Simulation summary

At the PBEsol + Boltzmann transport with a constant relaxation time level, ReGe2 [C2/m] (r2SCAN structure, axes b < c < a) (remark: the same calculation in r2SCAN missed its lab check on Hall coefficients for a constant mean free path; a component's sign depends on the scattering that is assumed; so anisotropic that a polycrystal's value can lie far from the mean) shows a direction-averaged ordinary low-field Hall coefficient RH at 295 K (negative for electrons) of 4.96 ×10⁻¹⁰ m³/C.
At the r2SCAN + Boltzmann transport with a constant mean free path level, Pd2Sb [Cmc2_1] (r2SCAN structure, axes a < c < b) (remark: this method missed its lab check; a component's sign depends on the scattering that is assumed; the bands' parts of the mean Hall coefficient nearly cancel, so unequal scattering could change even its sign) shows a weak-field ordinary Hall coefficient at 295 K with the magnetic field along the a axis of -11.7 ×10⁻¹⁰ m³/C, a normal Hall coefficient at 295 K (low field along b, negative for n-type conduction) of 5.41 ×10⁻¹⁰ m³/C, a weak-field ordinary Hall constant at 295 K for a c-axis field (positive if hole-like) of 2.12 ×10⁻¹⁰ m³/C and a direction-averaged ordinary low-field Hall coefficient RH at 295 K (negative for electrons) of -1.39 ×10⁻¹⁰ m³/C.